Computed values

| Compound | Symmetry | System | Functional | Remark | Result |
|---|---|---|---|---|---|
| Ti4MoAl3 | #123 | - | PET-OMat-S (machine-learned potential) | - | frequency of the lowest Γ-point optical mode (negative values denote imaginary frequencies) 96.04 1/cm |
| KInC2O6 | #148 | - | PBEsol | doubtful | directionally averaged hole effective mass (harmonic mean) 3.402 m_0 |
| NiZn7 | Fm-3m | -2.4% biaxial strain in the (111) plane | LDA | - | density of states within about 0.2 eV of the Fermi energy 0.279 states/eV per atom |
| Al4InP2Sb3 | Imm2 | - | r²SCAN+rVV10 | - | computed energy band gap 1.01 eV |
| W3VSi8 | #65 | - | MACE-MPA-0 (machine-learned potential) | - | ΔE_f -0.38 eV per atom |
| ZrNi2Sn | P63/mmc | - | PBEsol | - | density of states within about 0.2 eV of the Fermi energy 0.686 states/eV per atom |
| TaCo2Al5 | #139 | - | HSE06 | - | density of states within about 0.2 eV of the Fermi energy 0.102 states/eV per atom |
| HfTiVSe6 | #8 | -1.5% uniaxial strain along [010] | r²SCAN+D3(BJ) | - | density of states within about 0.2 eV of the Fermi energy 0.396 states/eV per atom; spin polarization near the Fermi level 64.22 %; maximum spin magnetic moment on a single atom 1.468 μB; energy difference ΔE with respect to the unstrained lattice 1.725 meV/atom; axial stress under uniaxial loading (tensile positive) -1.525 GPa |
| ZnVPO6 | #8 | - | PBEsol | - | directionally averaged hole effective mass (harmonic mean) 4.004 m_0 |
| LiHfPtGa | F-43m | - | HSE12s | - | computed minimum direct band gap 2.476 eV; directionally averaged hole effective mass (harmonic mean) 0.522 m_0; median of the optical transition energies 3.827 eV |
| ordered Al0.5Ga0.5NbO4 | #8 | +1% uniaxial strain along [001], other dimensions held | GW (G0W0 from r²SCAN) | - | computed energy band gap 5.48 eV |
| K3In2Br5 | I4/mmm | - | HSEsol | - | computed energy band gap 2.31 eV |
| Nb2AlGa | P2/c | - | OFR2 | - | density of states within about 0.4 eV of the Fermi energy 0.365 states/eV per atom |
| SrCd5Se6 | #12 | - | HSE06 | - | ΔE_f -0.87 eV per atom |
| Ru5NiCu4 | P3m1 | - | HSEsol | - | magnetic moment 0.38 Bohr magnetons per atom |
| V3WTi2C6 | #12 | - | SevenNet-0 (machine-learned potential) | - | frequency of the lowest Γ-point optical mode (negative values denote imaginary frequencies) 36.15 1/cm |
| KTlIn2Cl4 | #10 | - | HSE06 | doubtful | directionally averaged hole effective mass (harmonic mean) 0.361 m_0 |
| Mn2AlB2 MAB phase | Cmmm | +2% uniaxial strain along [001] | PBEsol | - | maximum first-shell Mn–neighbour separation r_max 2.165 angstrom; strain averaged over the two transverse directions -0.358 % |
| ZrPo | #194 | +1.5% uniaxial strain along [1-100], other dimensions held | MS1 | - | density of states within about 0.2 eV of the Fermi energy 0.318 states/eV per atom; energy difference ΔE with respect to the unstrained lattice 1.959 meV/atom; axial stress under uniaxial loading (tensile positive) 1.747 GPa |
| corundum-type Mg4Ta2O9 | P-3c1 | - | HSEsol | - | computed minimum direct band gap 5.835 eV |
| anticotunnite Li2S | - | - | PBEsol+D3 | - | G_Hill 30.84 GPa; Hill-averaged Young's modulus 76.31 GPa; energy relative to the Fm-3m phase 10.07 meV/atom; Poisson's ratio (Hill) 0.237; polycrystalline longitudinal sound velocity 6.933 km s⁻¹ |
| K2InYI6 | R3 | - | PET-OMAD-S (machine-learned potential) | - | ΔE_f -1.37 eV per atom |
| PdCuIn2 | P-6m2 | - | PET-OMat-S (machine-learned potential) | - | G_Hill 27.27 GPa; Hill-averaged Young's modulus 74.50 GPa; single-crystal elastic constant C11 107.5 GPa; single-crystal elastic constant C12 85.54 GPa; single-crystal elastic constant C13 68.78 GPa; single-crystal elastic constant C33 184.9 GPa |
| GeSc2S2Te2 | #44 | -0.75% uniaxial strain along [010] | r2SCAN | - | a 5.496 angstrom; cell parameter along the b axis 5.702 angstrom; c-axis length 11.18 angstrom; calculated density 4.567 g/cm^3; ⟨d_NN⟩ 2.580 angstrom; shortest Sc–X distance (X in the first shell) 2.523 angstrom |